DFT results

Calculations on the reaction SiCl2F* → SiClF* + Cl* on Co/Si-terminated CoSi2(110) with r2SCAN+rVV10//rev-vdW-DF2 (remark: the same calculation in rev-vdW-DF2 missed its lab check) yield an Ea from the adsorbed reactant of 0.12 eV.
With r2SCAN+rVV10//rev-vdW-DF2, we obtain for the decomposition of surface-bound RuOF4 to surface-bound RuOF3 and F on Ru(0001) with 5.9 coadsorbed CH3 per nm² (simulation cell of 1.02 nm² in the surface plane) (remark: the same calculation in rev-vdW-DF2 missed its lab check on clean surfaces' barriers; the saddle has no imaginary mode on a rigid slab) an Ea from the adsorbed reactant of 0.45 eV and a transition-state energy relative to that on the clean surface, both referenced to the gas phase of 0.53 eV.
With r2SCAN+rVV10//rev-vdW-DF2, we obtain for the reaction Rh(EtCp)(cod)* → Rh(EtCp)* + cod* on Rh(211) precovered with 11.2 H per nm² (1.78 nm² cell, cod: 1,5-cyclooctadiene) (remark: the same calculation in rev-vdW-DF2 missed its lab check on clean surfaces' barriers; an adsorbate's ring lies on the surface, and has nearly left its metal; the barrier may be too high, as the path starts above the reactants' lowest state; a lower path, on which other bonds change too, may exist; DFT didn't follow the whole path; the slab's lower magnetic state isn't used) an Ea from the adsorbed reactant of 1.52 eV.
Calculations on the reaction SiI2N(C(CH3)(NCH(CH3)2))(CH(CH3)2)* → iPr-amd* + SiI2* on Ni/Si-terminated NiSi(010) (axes b < a < c) (iPr-amd: N,N'-diisopropylacetamidinate) with optB88-vdW//rev-vdW-DF2 (remark: the same calculation in rev-vdW-DF2 missed its lab check) yield an Ea from the adsorbed reactant of 0.59 eV.
Calculations on splitting of chemisorbed AlHF into adsorbed AlH and a fluorine adatom on Al-terminated NiAl(100) with optB88-vdW//rev-vdW-DF2 (remark: the same calculation in rev-vdW-DF2 missed its lab check) yield an Ea from the adsorbed reactant of 0.44 eV.
With rev-vdW-DF2, we obtain for the reaction Al(CH3)2Cl* → Al(CH3)2* + Cl* on Al/Cu-terminated η2-CuAl(001) (axes b < c < a) (remark: this method missed its lab check) an Ea from the adsorbed reactant of 0.46 eV and an Ea,app (from the gas-phase reactant) of -1.15 eV.
Calculations on the reaction AlCpI2* → AlI2* + (Cp)* on Al-terminated Ni2Al3(10-11) with RPBE//rev-vdW-DF2 (remark: an adsorbate's ring lies on the surface, and has nearly left its metal) yield an Ea from the adsorbed reactant of 0.66 eV.
With optB88-vdW//rev-vdW-DF2, we obtain for the reaction Ti(cyclo[CCHCHCHCH])(Cp)* → Ti(Cp)* + cyclo[CCHCHCHCH]* on Si/Ti-terminated C54-TiSi2(131) (axes a < b < c) (remark: the same calculation in rev-vdW-DF2 missed its lab check; an adsorbate's ring lies on the surface, and has nearly left its metal; the saddle has no imaginary mode on a rigid slab) an Ea from the adsorbed reactant of 0.63 eV.
With RPBE//rev-vdW-DF2, we obtain for H loss from CH2CH* to give CH2C* and H* on the Si-terminated (210) facet of HfSi (axis convention b < c < a) an Ea from the adsorbed reactant of 0.89 eV.
With rev-vdW-DF2, we obtain for H2* → 2 H* on CH2CHCHCH2-precovered Mo(110) (1.8 CH2CHCHCH2/nm²) (simulation cell of 1.12 nm² in the surface plane) (remark: this method missed its lab check on clean surfaces' barriers; the layer has a lower arrangement that the search missed) an Ea from the adsorbed reactant of 0.17 eV, a reverse activation barrier from the separately adsorbed products of 1.33 eV and an Ea,app (from the gas-phase reactant) of -0.32 eV.
With RPBE//rev-vdW-DF2, we obtain for the decomposition of surface-bound Pt(CH2CHCH2) to surface-bound Pt(CH2CCH2) and hydrogen adatom on Pt(111) an Ea from the adsorbed reactant of 1.31 eV.
With optB88-vdW//rev-vdW-DF2, we obtain for the reaction RhCl(CO)* → RhCl* + CO* on Al/Rh-terminated RhAl(110) precovered with 4.0 Cl per nm² (1.01 nm² cell) (remark: the same calculation in rev-vdW-DF2 missed its lab check on clean surfaces' barriers; the layer rearranges into a higher form than its reference, and a lower one may exist; the barrier may be too high, as the path starts above the reactants' lowest state) an Ea from the adsorbed reactant of 1.07 eV.
Calculations on the reaction Al(C2H5)2(acac)* → Al(C2H5)2* + acac* on Al/Cu-terminated θ-CuAl2(101) (acac: acetylacetonate) with RPBE//rev-vdW-DF2 (remark: the barrier may be far too high, as the path may not begin at the reactant's lowest pose; DFT didn't follow the whole path; the reactant is unbound in this method, so this means little) yield an Ea from the adsorbed reactant of 0.49 eV.
With optB88-vdW//rev-vdW-DF2, we obtain for the reaction Ir(MeCp)(cod)* → Ir(cyclo[CCH2CH2CHCHCH2CH2CH])(MeCp)* + H* on Ir(111) precovered with 5.0 O per nm² (1.61 nm² cell, cod: 1,5-cyclooctadiene) (remark: the same calculation in rev-vdW-DF2 missed its lab check on clean surfaces' barriers) an Ea from the adsorbed reactant of 0.99 eV.
With optB88-vdW//rev-vdW-DF2, we obtain for the reaction Nb(Cp)* → Nb(cyclo[CCHCHCHCH])* + H* on Si-terminated NbSi2(10-12) precovered with 15.6 Si per nm² (simulation cell of 1.53 nm² in the surface plane) (remark: the same calculation in rev-vdW-DF2 missed its lab check on clean surfaces' barriers; the surface itself rearranges; the layer rearranges into a lower form than its reference; an adsorbed state may be short-lived; the layer has a lower arrangement that the search missed; the saddle has no imaginary mode on a rigid slab; counts from the reactant's rearranged layer; the layer is metastable; the barrier may be too low, as DFT didn't follow the whole path; the saddle is mainly another motion than the bond's breaking) an Ea from the adsorbed reactant of 1.57 eV.
With r2SCAN+rVV10//rev-vdW-DF2, we obtain for the elementary step Hf(NH3)Br* → HfBr* + NH3* on HfN(100) with mixed Hf/N termination (remark: the same calculation in rev-vdW-DF2 missed its lab check) an Ea from the adsorbed reactant of 0.82 eV.
With r2SCAN+rVV10//rev-vdW-DF2, we obtain for the reaction Mo((CH3)3CN)2(N(CH3)2)2* → Mo((CH3)3CN)(N(CH3)2)2* + (CH3)3CN* on Si-terminated tetragonal MoSi2(112) precovered with 3.6 I per nm² (1.65 nm² cell) (remark: the same calculation in rev-vdW-DF2 missed its lab check on clean surfaces' barriers; the surface itself rearranges) an Ea from the adsorbed reactant of 2.51 eV and an Ea,app (from the gas-phase reactant) of -0.60 eV.
Calculations on the reaction AlH3(N(CH3)3)* → AlH2(N(CH3)3)* + H* on Al-terminated RuAl(100) precovered with 2.5 (EtCp) per nm² (simulation cell of 1.61 nm² in the surface plane) with RPBE//rev-vdW-DF2 (remark: the layer rearranges into a higher form than its reference, and a lower one may exist; the search may have missed a lower arrangement of the layer; the reactant is unbound in this method, so this means little) yield an Ea from the adsorbed reactant of 1.20 eV.
Calculations on the reaction Al(Cp)* → Al* + (Cp)* on Al-terminated D023-ZrAl3(110) with RPBE//rev-vdW-DF2 yield an Ea from the adsorbed reactant of 0.75 eV and an Ea,app (from the gas-phase reactant) of -0.43 eV.
Calculations on the decomposition of surface-bound WO(C2H5)F3 to surface-bound WO(C2H4)F3 and hydrogen adatom on W(110) with rev-vdW-DF2 (remark: this method missed its lab check) yield an Ea from the adsorbed reactant of 0.76 eV.
With optB88-vdW//rev-vdW-DF2, we obtain for the reaction Co(Me-amd)2* → Co(CH3NC(CH3)NCH2)(Me-amd)* + H* on Co/Si-terminated CoSi(100) precovered with 2.6 Me-amd per nm² (1.56 nm² cell, Me-amd: N,N'-dimethylacetamidinate) (remark: the same calculation in rev-vdW-DF2 missed its lab check on clean surfaces' barriers; the surface itself rearranges; the layer rearranges into a higher form than its reference, and a lower one may exist) an Ea from the adsorbed reactant of 0.71 eV.
With optB88-vdW//rev-vdW-DF2, we obtain for Ni(CH2CHCH2)(a) → Ni(a) + CH2CHCH2(a) on the (111) face of nickel (remark: the same calculation in rev-vdW-DF2 missed its lab check) an Ea from the adsorbed reactant of 0.46 eV.